First-principles data

HSE06 with spin–orbit coupling gives free carriers (electrons) in Ba2Ge5N8 (space group Pmn21) a Seebeck coefficient at 300 K (doping 1e+18 per cm³) of -336 μV/K, a Seebeck coefficient at 300 K (doping 1e+19 per cm³) of -154 μV/K and a Seebeck coefficient at 300 K (doping 1e+20 per cm³) of -43 μV/K.
r2SCAN with spin–orbit coupling gives free carriers (electrons) in MgHgZn2S4 (space group I-42m) a Seebeck coefficient at 900 K (doping 1e+18 per cm³) of -443 μV/K, a Seebeck coefficient at 900 K (doping 1e+19 per cm³) of -250 μV/K and a Seebeck coefficient at 900 K (doping 1e+20 per cm³) of -95 μV/K.
r2SCAN+rVV10 predicts that orthorhombic inverse perovskite Sr3SiO has a vibrational free energy (50 K) of 31 meV/atom, a vibrational free energy (100 K) of 26 meV/atom, a vibrational free energy (200 K) of 6 meV/atom, a vibrational free energy (298 K) of -26 meV/atom, a vibrational free energy (600 K) of -164 meV/atom and a vibrational free energy (1000 K) of -407 meV/atom.
r²SCAN predicts that NdNiSi2 (space group Cmcm) has a plasma energy (a) of 4.9 eV, a plasma energy (b) of 3.6 eV and a plasma energy (c) of 5.3 eV.
r²SCAN predicts that Ca4O3F2 (space group C2/m) (at 300 K) has a frequency below which heat is carried (50%) of 92 cm-1 and a frequency below which heat is carried (90%) of 225 cm-1.
r2SCAN and r2SCAN+rVV10 predicts that AgBSe2 (space group P-1) has an electronic permittivity of 5.83, an ionic permittivity of 1.97, a refractive index of 2.41, a birefringence of 0.472, a reflectance below the gap of 0.172 and an electronic polarisability of 14.2 Å³ per formula unit.
r²SCAN predicts that YPt2Sn (space group P63/mmc) has a mean on site force constant (Y) of 115 N/m, a mean on site force constant (Pt) of 110 N/m and a mean on site force constant (Sn) of 146 N/m.
r²SCAN gives SrMg2(PO4)2 (space group P-3) a vibrational free energy (50 K) of 88 meV/atom, a vibrational free energy (100 K) of 86 meV/atom, a vibrational free energy (200 K) of 77 meV/atom, a vibrational free energy (298 K) of 61 meV/atom, a vibrational free energy (600 K) of -19 meV/atom and a vibrational free energy (1000 K) of -176 meV/atom.